Within LC-ωPBE, a threefold-coordinated Si atom (C_3≡Si•) near the interface of SiO<sub>2</sub> on polar 4H-SiC faces (0.8 Å into the 4H-SiC from interface 1, the Si face, (0001), of 4H-SiC against SiO2, total charge 0, reaction: Si• + HF → Si-F + H) (remark: one path at one site in one model; the released atom ends up bonded, not free; not checked against measurements) is found to have an energy difference between final and initial states, E<sub>f</sub> − E<sub>i</sub> of -1.91 eV. Within HSE06 on r2SCAN geometries, an O vacancy (charge +1; the missing O was bonded to 3 Ga; nearest metals Ga at 1.6 Å, Ga at 1.9 Å, Ga at 2.3 Å, Ga at 3.0 Å and Ga at 3.7 Å) in amorphous Ga2O3 (remark: not checked against measurements; a learned potential made the glass; this form is never the stable one in HSE06) is found to have a standard deviation of the full EPR spectrum due to In, Ga and H hyperfine splittings of 83.9 mT, a square root of the second central moment of the full EPR spectrum due to In, Ga and H hyperfine interactions without the nucleus contributing most of 14.4 mT and a participation ratio P of the spin distribution (~180-atom cell, whole cell = 1) of 0.031.